Calculated properties

alpha-Al2O3 in R-3c, C on O's site next to Ga on Al's site, charge 0, spin 1, about C1 symmetry, nucleus: O with 4 Al at 1.86 to 1.99 Å, 2.73 Å from the atom with the most spin, mean of 2 alike by HSE06 hybrid DFT → isotropic ¹⁷O HFCC -12.1 MHz, anisotropic ¹⁷O hyperfine coupling constant b (A∥ = a + 2b) -3.39 MHz, oxygen-17 quadrupole coupling constant (QCC) 2.26 MHz, asymmetry of the EFG tensor 0.47, N↑ − N↓ in the atom's Voronoi cell 0.042 electrons, Ns↑ − Ns↓ in the atom's PAW sphere 0.003 electrons
ruthenium in Fm-3m, no. 225, in tension along [221], other stresses relaxed by r2SCAN meta-GGA → σ_true at 1% tensile strain 5.41 GPa, σ_true at 2.5% tensile strain 12.8 GPa
Hf/N-terminated HfN(100) with adsorbed HfH(NH2)Cl2 by RPBE//rev-vdW-DF2 (remark: the same calculation in rev-vdW-DF2 missed its lab check) → reaction energy to form it from solid hafnium and gaseous HCl, NH3 and H2 -5.83 eV
low-cristobalite SiO2(101) (single-silanol coverage: 4.9 nm⁻²), band of the bend of HfH bonded to four O (one mode per cell) at the reacting site after the step O-Hf(OMe)3* → O-HfH(OMe)2* + H2C=O (earlier: Hf(OMe)4 monomer binds at O-H and loses OMe as MeOH), 1.6 nm² cell by DFT (PBEsol) (remark: such values missed their lab check in r2SCAN+rVV10; another conformer than in r2SCAN+rVV10; the product may have lower forms) → harmonic wavenumber 650 cm^-1
amorphous In-Ga-Zn-O (In:Ga:Zn = 5:1:3), O atom (bonded to 3 In and 1 Zn; 3.35 Å from the defect) at an O vacancy (charge +2; the missing O was bonded to 2 In and 2 Zn; nearest metals In at 2.1 Å, Zn at 2.4 Å, In at 2.5 Å, Zn at 2.7 Å and Zn at 2.9 Å) by r2SCAN meta-GGA (remark: not checked against measurements; a learned potential made the glass; includes a lasting rearrangement of the glass; without the cell's charged background, about 0.2 eV higher per unit of positive charge; with the core hole its sign may differ) → initial-state ΔBE(O 1s) vs. the O mean in the defect-free film 0.30 eV, initial-state O 1s core-level binding energy shift relative to the same atom in the defect-free structure 0.01 eV
a-In-Zn-O (cation ratio In:Zn = 5:1), O atom (bonded to 3 In and 1 Zn; 2.79 Å from the defect) at an O vacancy holding two H (charge +2; as one H on metal and a hydroxyl; the missing O was bonded to 3 In; nearest metals In at 2.0 Å, In at 2.3 Å, In at 2.7 Å, Zn at 2.8 Å and In at 3.5 Å) by LAK on r²SCAN geometries (remark: such values missed their lab check; a learned potential made the glass) → ¹⁷O quadrupole coupling constant (C_Q) 2.66 MHz
copper dialuminide (CuAl2) in No. 140, random substitution of aluminum by chlorine, c = 11.9/100 per lattice site, or 18% relative to Al sites only, static ions, directional average by PBEsol + Kubo-Greenwood (remark: the lattice partly rebuilt itself on relaxing; a cell changed shape, which a film might not allow) → electrical resistivity in the T → 0 limit 114 micro-ohm cm, residual resistivity per unit defect concentration 9.6 μΩ cm per % of sites
aqueous cleavage of the Ga-O bond of Ga(OH)2(H2O)-OZn(OH)(H2O)2 (a cluster model of an oxide of In, Ga, Zn or Sn, such as IGZO or ITO) by H2O2 (keeping its O-O bond), 3 further explicit waters, etchant at 1 mol/L, a path on which the metal first binds the new group by ωB97M-V/SMD//B3LYP-D4 (remark: this method missed its lab check; the metal has fewer neighbors than in many solids, so may react far more easily than its film; the metal may hold too few waters; ωB97M-V's barriers on metals are below measured ones; forms with a further bridge, which can be much lower, were left out) → Gibbs free energy barrier at 25 °C (largest rise from the reactants or any preceding minimum) 36.4 kJ/mol, log10 of the Eyring rate constant per bond (s⁻¹) at 25 °C and 1 M etchant 6.4
cubic indium oxide, vanadium at an interstitial site, in the lowest form on its migration path by r2SCAN meta-GGA (remark: the supercell may bias an open shell's anisotropy; not checked against measurements) → lowest eigenvalue of the elastic dipole tensor in charge state +3, with the Fermi level at the VBM (positive for lattice expansion) 9.0 eV, elastic dipole tensor, middle principal component, q = +3, EF at VBM, positive if the defect expands the lattice 11.3 eV, maximum eigenvalue of the elastic dipole tensor Pij for q = +3 and EF = E_VBM (positive = expansive) 16.5 eV
the aqueous cleavage of the Si-O bond of Si(CH3)(OH)2-OSi(OH)3 (a cluster model of a low-k organosilicate) by OH⁻ with N(CH3)4⁺, 3 further explicit waters, etchant at 1 mol/L, its parts already together, associative path by ωB97M-V/SMD//B3LYP-D4 (remark: this method missed its lab check) → electronic energy change on forming the reactant complex from the isolated reactants -113.9 kJ/mol, electronic energy of transition state 1 (silicon–oxygen bond formation) referenced to the infinitely separated reactants -54.8 kJ/mol, electronic energy of the intermediate adduct with respect to the isolated reactants -75.4 kJ/mol, ΔE(TS2, Si–O cleavage) relative to separated reactants -52.7 kJ/mol, E_elec(PC) rel. to isolated reactants -99.2 kJ/mol
atomic F adsorbed on Ir(111) precovered with 3.9 N per nm², 1.03 nm² cell by optB88-vdW//rev-vdW-DF2 (remark: the same calculation in rev-vdW-DF2 missed its lab check on clean surfaces) → E_ads (negative if bound) -3.61 eV, change in E_ads with respect to the pristine surface (positive = less strongly bound) 0.00 eV
wet chemical oxidation of the Al-Sb bond in AlSb (cluster model AlCl2(H2O)-SbH2) by aqueous Br2, 3 further explicit waters, etchant at 1 mol/L, one-step oxidation by r²SCAN-D4/SMD//B3LYP-D4 (remark: this method missed its lab check; the change with temperature is unreliable; rough, as its top isn't a saddle; the metal has fewer neighbors than in many solids, so may react far more easily than its film; the metal may hold too few waters; ωB97M-V's barriers on metals are below measured ones) → log10 of the Eyring rate constant per bond (s⁻¹) at 80 °C and 1 M etchant 9.4
a-In-Zn-O (cation ratio In:Zn = 1:5), O atom (bonded to 4 Zn at 1.95 to 2.00 Å), defect-free, quenched sample 5 by LAK on r²SCAN geometries (remark: such values missed their lab check; a learned potential made the glass) → ¹⁷O quadrupole coupling constant (C_Q) 1.12 MHz
the gas-phase protolysis Ru(MeCp)2 + HI → Ru(MeCp)I + MeCpH, MeCpH: 1-methylcyclopentadiene by PW6B95-D3(BJ)//ωB97X-D3(BJ) (remark: the same calculation in ωB97M-V missed its lab check on transition metals' reaction enthalpies) → H(products) − H(reactants) at 298 K 169.2 kJ/mol
the aqueous cleavage of the Si-Si bond of SiF3-SiH2PH2 (a cluster model of phosphorus-doped silicon) by OH⁻, 3 further explicit waters, etchant at 1 mol/L, associative path by r²SCAN-D4/SMD//B3LYP-D4 (remark: this method missed its lab check) → Gibbs free energy barrier at 25 °C (largest rise from the reactants or any preceding minimum) 64.9 kJ/mol, log10 of the Eyring rate constant per bond (s⁻¹) at 25 °C and 1 M etchant 1.4
(100) slab in vacuum with 7 cation layers cleaved from bulk rock-salt MgO (space group Fm-3m), 3×3 cell, bare, doped with 1 Zn for Mg per 79 Å² cell, dopants in the second cation layer by PBEsol on r²SCAN+rVV10 geometries (remark: not checked against measurements) → solution energy (taking up wurtzite ZnO and giving off rock-salt MgO) 0.146 eV per Zn, change in the vacuum level difference across the slab relative to the undoped slab (surface closer to the dopants minus surface farther away) 0.01 eV
NiSi(010) (clean surface, Pnma indexing, b = shortest axis), Hf atom (bonded to 4 I, and to 3 Si and 4 Ni of the surface) of intact adsorbed HfI4, coverage 0.89 per nm² by r²SCAN+rVV10 (remark: the thin slab distorts; the surface is metastable, as it has a lower form; partly dissociated, with a bond stretched by over 18%; at best metastable, as a reacted form is lower) → height above the topmost non-hydrogen atom of the adsorbate-free surface 1.4 Å
clean Mo(110) surface, band of the symmetric Mo-O stretch of O bonded to three Mo (one mode per cell) at the reacting site after the step OMe* → O* + CH3* (earlier: OMe is adsorbed alone), 1.1 nm² cell by rev-vdW-DF2 (remark: the product may have lower forms) → average bond length for the stretching mode 2.060 Å
ruthenium monosilicide in Pm-3m, no. 221, Mo diffusion by exchange with a vacancy, on Ru's site, paired with a vacancy of Ru by PBEsol on r²SCAN geometries (remark: not checked against measurements; an upper bound; activation energies built on it missed their lab check) → 3D migration barrier 3.56 eV, peak energy of the highest impurity–vacancy exchange step, measured from the most strongly bound impurity–vacancy pair 3.39 eV
elementary step Ti(CH3)Cl3* + H* → Ti(CH3)Cl2* + HCl* on N/Ti-terminated TiN(100) by rev-vdW-DF2 (remark: this method missed its lab check; freeing the products takes more than this barrier; the path's real top is probably higher; only an estimate, as no saddle converged; a reactant or product has no intact minimum) → activation energy relative to the separately adsorbed reactants 2.09 eV
α-AlF3(11-20) slab, reaction Al* + 3 F* + 2 PMe3(g) → Al vacancy + AlF3(PMe3)2(g) at a top Al atom (originally bonded to 5 F), 1.39 nm² cell by HSE06-D3(BJ)//r²SCAN+rVV10 (remark: not checked against measurements) → energy change of the overall reaction per etched atom 1.61 eV
Pt(CH3)2(cod)(g) + GeH4(g) → PtH(CH3)(cod)(g) + GeH3CH3(g), cod: 1,5-cyclooctadiene by transition-state theory with Eckart tunneling on r²SCAN-D4//ωB97X-D3(BJ) (remark: not checked against measurements) → log10(k∞/cm³ molecule⁻¹ s⁻¹) at 100 °C -31.4, log10(k∞/cm³ molecule⁻¹ s⁻¹) at 200 °C -27.8, log10(k∞/cm³ molecule⁻¹ s⁻¹) at 300 °C -25.4, log10(k∞/cm³ molecule⁻¹ s⁻¹) at 400 °C -23.7
rocksalt lead selenide, Sn on the Se site by r²SCAN+rVV10 with HSE06 band edges (remark: a lower state may be missing; a charge may not be stable; this method missed its lab check on levels) → ZPL position for electron capture by a center of charge -1 0.41 eV
parallel-plate capacitor of wurtzite-type Al0.67Sc0.33N(0001) with both Pt(111) plates grounded, 8 cation planes thick, ordered alloy with zigzag chains of the rarer cation, fcc Pt strained to fit the film, single domain, with In in place of all the outermost cations at its top interface, polarized toward the top interface, planes counted from the interface that the polarization points away from by r²SCAN+rVV10 (remark: not checked against measurements) → DOS at the Fermi level in cation layer 7 0.013 per eV per cation, DOS at the Fermi level in cation layer 8 0.11 per eV per cation